r²SCAN+rVV10 shifted to the HSE06 gap predicts that Rb₂UAs₂S₆ (space group C2/m) has a long-wavelength refractive index of 2.39, a high-frequency dielectric constant ε_∞ of 5.71, a n(589 nm) of 3.07, a birefringence Δn at long wavelengths of 0.264, a double refraction for 589 nm light of 0.880 and a direct absorption edge (α = 1 μm⁻¹) of 2.06 eV. r²SCAN+rVV10 shifted to the HSE06 gap predicts that C₇H₆Cl₂OS (space group P2₁2₁2₁) has a long-wavelength refractive index of 1.79, a high-frequency dielectric constant ε_∞ of 3.20, a n(589 nm) of 1.83, a birefringence Δn at long wavelengths of 0.127, a double refraction for 589 nm light of 0.142 and an Abbe number of 25. r²SCAN shifted to the HSE06 gap gives Ca₈PtN₄ (calcium platinum nitride) (space group F4̄3m) a long-wavelength refractive index of 3.37, a high-frequency dielectric constant ε_∞ of 11.4, a n(589 nm) of 2.56, a direct absorption edge (α = 1 μm⁻¹) of 0.89 eV, a computed blueshift of the absorption onset from the bandgap of 0.12 eV and a direct absorption edge (α = 10 μm⁻¹) of 0.99 eV. r²SCAN shifted to the HSE06 gap gives RbCoZnH₆ (rubidium cobalt zinc hydride) (space group P312) a long-wavelength refractive index of 1.87, a high-frequency dielectric constant ε_∞ of 3.49, a n(589 nm) of 1.91, a birefringence Δn at long wavelengths of 0.156, a double refraction for 589 nm light of 0.181 and an Abbe number of 26. r²SCAN+U shifted to the HSE06 gap gives Tl3UI2F6 (space group C2/m) a long-wavelength refractive index of 1.90, a high-frequency dielectric constant ε_∞ of 3.61, a n(589 nm) of 2.01, a birefringence Δn at long wavelengths of 0.178, a double refraction for 589 nm light of 0.231 and a direct absorption edge (α = 1 μm⁻¹) of 2.41 eV. r²SCAN+rVV10 shifted to the HSE06 gap predicts that C₃₀H₂₄Cl₆N₄O₈Zn₂ (space group P1̄) has a long-wavelength refractive index of 1.79, a high-frequency dielectric constant ε_∞ of 3.20, a n(589 nm) of 1.85, a birefringence Δn at long wavelengths of 0.326, a double refraction for 589 nm light of 0.376 and an Abbe number of 15. r²SCAN shifted to the HSE06 gap predicts that Li7N2At (space group R3m) has a long-wavelength refractive index of 2.20, a high-frequency dielectric constant ε_∞ of 4.82, a n(589 nm) of 2.37, a birefringence Δn at long wavelengths of 0.032, a double refraction for 589 nm light of 0.036 and a direct absorption edge (α = 1 μm⁻¹) of 2.51 eV. r²SCAN+U shifted to the HSE06 gap gives Sr₇Mn₄O₁₃ (strontium manganese oxide) (space group P2₁/c) a long-wavelength refractive index of 2.00, a high-frequency dielectric constant ε_∞ of 3.99, a n(589 nm) of 2.05, a birefringence Δn at long wavelengths of 0.102, a double refraction for 589 nm light of 0.109 and an Abbe number of 23. r²SCAN+rVV10 shifted to the HSE06 gap gives K₂CeBr₄F₂ (space group C2/m) a long-wavelength refractive index of 1.82, a high-frequency dielectric constant ε_∞ of 3.32, a n(589 nm) of 1.95, a birefringence Δn at long wavelengths of 0.201, a double refraction for 589 nm light of 0.311 and a direct absorption edge (α = 1 μm⁻¹) of 2.46 eV. r²SCAN+U+rVV10 shifted to the HSE06 gap predicts that Cs₂LiVI₆ (cesium lithium vanadium iodide) (space group C2/m) has a long-wavelength refractive index of 2.06, a high-frequency dielectric constant ε_∞ of 4.23, a n(589 nm) of 2.46, a birefringence Δn at long wavelengths of 0.020, a double refraction for 589 nm light of 0.211 and a direct absorption edge (α = 1 μm⁻¹) of 2.05 eV. r²SCAN+rVV10 shifted to the HSE06 gap predicts that LiAgGa₂Te₄ (lithium silver gallium telluride) (space group I4̄) has a long-wavelength refractive index of 2.80, a high-frequency dielectric constant ε_∞ of 7.82, a n(589 nm) of 3.33, a birefringence Δn at long wavelengths of 0.002, a double refraction for 589 nm light of 0.018 and a direct absorption edge (α = 1 μm⁻¹) of 2.10 eV. r²SCAN shifted to the HSE06 gap predicts that CuScSn2S5 (space group Cmc21) has a long-wavelength refractive index of 3.06, a high-frequency dielectric constant ε_∞ of 9.35, a n(589 nm) of 3.29, a birefringence Δn at long wavelengths of 0.027, a double refraction for 589 nm light of 0.288 and a direct absorption edge (α = 1 μm⁻¹) of 1.35 eV. r²SCAN shifted to the HSE06 gap predicts that CdAmTiSbO₇ (space group Imma) has a long-wavelength refractive index of 2.10, a high-frequency dielectric constant ε_∞ of 4.42, a n(589 nm) of 2.18, a birefringence Δn at long wavelengths of 0.062, a double refraction for 589 nm light of 0.108 and a direct absorption edge (α = 1 μm⁻¹) of 2.73 eV. r²SCAN shifted to the HSE06 gap predicts that Li₄HoSc₃Se₈ (lithium holmium scandium selenide) (space group R3̄m) has a long-wavelength refractive index of 2.59, a high-frequency dielectric constant ε_∞ of 6.70, a n(589 nm) of 2.84, a birefringence Δn at long wavelengths of 0.164, a double refraction for 589 nm light of 0.263 and a direct absorption edge (α = 1 μm⁻¹) of 2.95 eV. r²SCAN+U shifted to the HSE06 gap predicts that CsKMnF₄ (cesium potassium manganese fluoride) (space group I4mm) has a long-wavelength refractive index of 1.49, a high-frequency dielectric constant ε_∞ of 2.23, a n(589 nm) of 1.50, a birefringence Δn at long wavelengths of 0.000, a double refraction for 589 nm light of 0.000 and an Abbe number of 74. r²SCAN+rVV10 shifted to the HSE06 gap gives RbBeScSe₃ (rubidium beryllium scandium selenide) (space group Cmcm) a long-wavelength refractive index of 2.34, a high-frequency dielectric constant ε_∞ of 5.50, a n(589 nm) of 2.52, a birefringence Δn at long wavelengths of 0.179, a double refraction for 589 nm light of 0.304 and a direct absorption edge (α = 1 μm⁻¹) of 2.58 eV.